We ran hybrid DFT (HSE06) on the silicon-germanium pair (Si<sub>Al</sub>–Ge<sub>Al</sub>) in w-AlN (charge +1, spin 1/2, about Cs symmetry, nucleus: N with 3 Al at 1.90 to 1.91 Å and 1 Ge at 1.93 Å, 1.93 Å from the atom with the most spin, mean of 2 alike) (remark: this charge is never the stable one) and found that its isotropic ¹⁴N hyperfine coupling a is 28.3 MHz, its axial ¹⁴N hyperfine coupling b (A∥ = a + 2b) is 2.65 MHz, its quadrupole coupling eQVzz/h of ¹⁴N is 1.71 MHz, its field-gradient asymmetry η is 0.09, its net spin on the atom (in its Voronoi cell) is 0.057 electrons and its net s spin on the atom (in its PAW sphere) is 0.009 electrons.
We ran r2SCAN on HSE06 geometries on the magnesium-boron pair (Mg<sub>Si</sub>–B<sub>Si</sub>) in beta-Si<sub>3</sub>N<sub>4</sub> (No. 176) (charge -2, spin 1/2, about Cs symmetry, nucleus: N with 1 B at 1.56 Å, 1 Si at 1.74 Å and 1 Mg at 2.00 Å, with the most spin) (remark: in a test radical the isotropic part was over 25% off the all-electron value) and found that its isotropic ¹⁴N hyperfine coupling a is 50.2 MHz and its axial ¹⁴N hyperfine coupling b (A∥ = a + 2b) is 37.4 MHz.